* Cu2Ni in I4/mmm, No. 139, -2.4% uniaxial strain parallel to [110]: vdW-DF-C09 lowest optical phonon at the zone centre (negative if imaginary) 160.2 cm⁻¹
* Bi3SbS4O4 in Amm2, No. 38: MACE-MPA-0 (machine-learned potential) bulk modulus 89 GPa
* BiTlTe2 in R3m, No. 160: DFT-PBEsol theoretical band gap 0.35 eV
* Ca3GaO in Pm-3m, +0.8% biaxial strain in the (001) plane: DFT (r2SCAN) (remark: doubtful) lowest optical phonon at the zone centre (negative if imaginary) 104.0 cm⁻¹
* YInTe2 in Amm2: DFT (r2SCAN) formation energy -1.11 eV/atom
* AlAgNaF6 in C2, No. 5: DFT-PBEsol (remark: without LO-TO splitting) highest zone-center phonon frequency 598 cm-1
* Hg2CdTeSSe in P21, No. 4: PET-OMAD-S (machine-learned potential) volume 29.1 Å³/atom
* Cu2Al in P-3m1: DFT (r2SCAN) density of states within about 0.2 eV of the Fermi level 0.212 states/eV per atom